Simulation summary

Ti4CoGa3 (P4/mmm)
functional: r2SCAN
ħω_p: 3.21 eV
r.m.s. Fermi speed: 3.07 ×10⁵ m/s
ρ_0λ product: 15.5 ×10⁻¹⁶ Ω m²
minimum unscreened plasma frequency: 1.70 eV
highest plasma frequency ω_p in any direction: 3.75 eV
electrical resistivity times electron mean free path (ρ·λ) for transport along the best axis: 11.4 ×10⁻¹⁶ Ω m²

UOCl2 (Pbam, No. 55)
functional: r²SCAN+U
average Bader volume per U atom: 17.5 Å^3
average Bader volume per O atom: 12.3 Å^3
average Bader volume per Cl atom: 30.4 Å^3

CaMn2Bi2 (P-3m1, No. 164)
functional: HSE06
computed smallest direct band-gap energy E_g,dir: 1.22 eV

Sc4GeC2As (P-6m2, No. 187)
functional: r2SCAN
electric field gradient (EFG) V_zz at arsenic nuclei: -22.1 ×10²¹ V/m²
(V_xx − V_yy)/V_zz at the As site: 0.00
abs(C_Q) for As: 166 MHz
highest nuclear quadrupole resonance frequency of arsenic: 83.2 MHz

Cu6GeMoS8 (F-43m, No. 216)
functional: r2SCAN
mean Bader charge on copper atoms: 0.59 e
mean Bader charge on germanium atoms: 1.37 e
mean Bader charge on molybdenum atoms: 1.51 e
mean Bader charge on sulfur atoms: -0.80 e

C11H10Br2N4 (C2/c, No. 15)
functional: r²SCAN+rVV10 shifted to the HSE06 gap
long-wavelength refractive index: 1.82
electronic dielectric constant: 3.33
refractive index n (λ = 589 nm): 1.88
long-wavelength refractive-index anisotropy: 0.344
589 nm birefringence: 0.392
Abbe number: 19

potassium hydrogen disilicate (C2/m, No. 12)
functional: r2SCAN
energy separation between the two highest valence bands: 0.00 eV

BaCaAmSbO6 (C2/c, No. 15)
functional: r2SCAN
abs(C_Q) for Ca: 4.43 MHz
highest nuclear quadrupole resonance frequency of calcium: 0.940 MHz
electric field gradient (EFG) V_zz at antimony nuclei: -2.41 ×10²¹ V/m²
(V_xx − V_yy)/V_zz at the Sb site: 0.29
abs(C_Q) for Sb: 31.7 MHz
highest nuclear quadrupole resonance frequency of antimony: 9.35 MHz

La2Pd3AgAs4 (P-4m2, No. 115)
functional: r2SCAN
unscreened Drude plasma energy: 3.46 eV
minimum Drude plasma frequency over polarization directions: 2.54 eV
position of the lowest plasmon resonance: 12.95 eV
solar absorptance of an opaque sample: 48 %
visible light transmittance of a 10 nm film: 29 %
width of the hyperbolic frequency range: 0.00 eV

CaMgPd2Al2 (P-3m1)
functional: r2SCAN
visible light transmittance of a 10 nm film: 42 %
width of the hyperbolic frequency range: 0.25 eV
average imaginary part of the interband relative permittivity (800–2500 nm): 18

Ga4Al3 (P63/m)
functional: r2SCAN
heat of formation: 0.15 eV atom⁻¹

Ti6CuGa5 (Cmmm, No. 65)
functional: r2SCAN
ρλ product along the least favorable axis: 19.1 ×10⁻¹⁶ Ω m²
current spin polarization: 6 %